We ran LAK on r2SCAN geometries on an O atom (bonded to 1 In and 2 Ga at 1.81 to 2.18 Å) in amorphous InGaZnO<sub>4</sub> with a low mass density of 5.53 g cm⁻³ (quenched, defect-free, sample ID 5) (remark: such values missed their lab check; a learned potential made the glass; the sign means little, as η is near 1) and found that its C_Q(¹⁷O) is -3.86 MHz.